DFT results

hybrid DFT (HSE06) predicts that a (100) slab of BaAuZn₂Si (space group I4mm) (4.4 Å slab) (remark: doubtful: it includes the strain energy of another functional's geometry) has a surface energy of 0.81 J/m2.

vdW-DF3-opt1 predicts that a (001) slab of SrPtH₄ (space group Immm) (7.0 Å slab) has a surface energy of 0.37 J/m2.

SOGGA predicts that a (001) slab of Pd₆AgZn₂ (space group Fmmm) (12.0 Å slab) has a surface energy of 1.89 J/m2.

SOGGA predicts that a (001) slab of Au₅Ag₂In₃ (space group C2/c) (10.3 Å slab) (remark: doubtful: it includes the strain energy of another functional's geometry) has a surface energy of 1.00 J/m2.

hybrid DFT (HSE06) predicts that a (010) slab of ordered Cd₀.₅Hg₀.₅S₀.₂₅Te₀.₇₅ (space group Cm) (4.5 Å slab) (remark: doubtful: it includes the strain energy of another functional's geometry) has a surface energy of 0.13 J/m2.

hybrid DFT (HSE06) gives a (100) slab of WPtNi₂ (space group I4̄m2) (7.3 Å slab) (remark: doubtful: it includes the strain energy of another functional's geometry) a surface energy of 2.78 J/m2.

DFT (r2SCAN) gives a (010) slab of Zr₆C₂O (space group Pnnm) (5.6 Å slab) a surface energy of 2.25 J/m2.

hybrid DFT (HSE06) predicts that a (112̄0) slab of MgLaNi₂Ga₂ (space group P3̄m1) (4.2 Å slab) (remark: doubtful: it includes the strain energy of another functional's geometry) has a surface energy of 1.18 J/m2.

DFT-PBEsol predicts that a (110) slab of RuIr₅ (space group P4/mmm) (5.7 Å slab) has a surface energy of 3.39 J/m2.

DFT-PBEsol gives a (0001) slab of TaAlSi (space group P3₂12) (6.7 Å slab) a surface energy of 2.21 J/m2.

DFT (r2SCAN) predicts that a (010) slab of wurtzite-derived BeSiN₂ (8.6 Å slab) has a surface energy of 2.61 J/m2.

DFT (r2SCAN) gives a (100) slab of SrPdZnSn₂ (space group P4/nmm) (4.5 Å slab) a surface energy of 0.78 J/m2.

hybrid DFT (HSE06) gives a (100) slab of YbGa₂Al₂ (space group I4/mmm) (8.3 Å slab) (remark: doubtful: it includes the strain energy of another functional's geometry) a surface energy of 0.90 J/m2.

SevenNet-l3i5 (machine-learned potential) predicts that a (010) slab of TiCo (space group Pnma) (6.1 Å slab) has a surface energy of 1.69 J/m2.

HISS gives a (001) slab of Mn₆Co₅Pt (space group Immm) (6.1 Å slab) (remark: doubtful: it includes the strain energy of another functional's geometry) a surface energy of 1.04 J/m2.

HSE12 gives a (101) slab of V₂Sn (space group I4/mmm) (15.2 Å slab) (remark: doubtful: it includes the strain energy of another functional's geometry) a surface energy of 1.95 J/m2.

hybrid DFT (HSE06) gives a (100) slab of Al₆PAs₅ (space group C2) (6.0 Å slab) a surface energy of 0.88 J/m2.

PET-MAD-S 1.6 (machine-learned potential) predicts that a (001) slab of ordered PbS₀.₅Te₀.₅ (space group C2/m) (14.3 Å slab) has a surface energy of 0.27 J/m2.

PET-OMat-S (machine-learned potential) predicts that the (100) surface of Ti2Ga5 (space group P4/mbm) (18.1 Å film) has a surface energy of 1.40 J/m2.

HISS predicts that a (112̄0) slab of RhCu₂Al₃ (space group P3̄m1) (8.4 Å slab) (remark: doubtful: it includes the strain energy of another functional's geometry) has a surface energy of 1.48 J/m2.

DFT-PBEsol gives a (110) slab of BeCdSe₂ (space group I4̄2d) (8.0 Å slab) a surface energy of 0.44 J/m2.

MACE-MPA-0 (machine-learned potential) predicts that a (100) slab of K₂MgGeSe₄ (space group I4̄2m) (11.9 Å slab) has a surface energy of 0.18 J/m2.

DFT-PBEsol gives a (110) slab of Ge₂SnTe₄ (space group C2/m) (3.9 Å slab) a surface energy of 0.29 J/m2.

r²SCAN+rVV10 predicts that a (100) slab of Ca₆ZnAl (space group I4/mmm) (13.2 Å slab) (remark: doubtful: it includes the strain energy of another functional's geometry) has a surface energy of 0.67 J/m2.